Computed values

| Compound | Space group | System | Method | Result |
|---|---|---|---|---|
| Si3CGe2 | P3m1 | neutral vacancy on the Ge sublattice (site 1 of 2), 24-atom cell | GFN1-xTB (tight binding) | D(E) averaged from about 0.4 eV below to about 0.4 eV above EF 0.289 states/eV per atom |
| VB3 | R-3m | - | HSE06 | D(E) averaged from about 0.4 eV below to about 0.4 eV above EF 0.144 states/eV per atom |
| NaAuI3 | C2/m | - | PBEsol | enthalpy of formation -0.7 eV/atom |
| Hf6RuGa2 | P-62m | neutral vacancy on the Hf sublattice (14-fold site), 27-atom cell | HSE12s | D(E) averaged from about 0.4 eV below to about 0.4 eV above EF 0.746 states/eV per atom |
| Ag8Al | I4/mmm | (100) facet, 17.1 Å film | AM05 | work function 3.9 eV |
| SnGe5Te6 | Cm | neutral Te self-interstitial, 36-atom cell, from the pure elements | r2SCAN | defect formation energy 2.4 eV |
| In2MnTi2S6 | C2/m | - | mBEEF | D(E) averaged from about 0.4 eV below to about 0.4 eV above EF 0.322 states/eV per atom; spin polarization near EF 18.84 %; maximum site-projected spin moment 4.327 μ_B |
| CuAu3Ag6 | C2 | - | PBEsol | enthalpy of formation 0.0 eV/atom |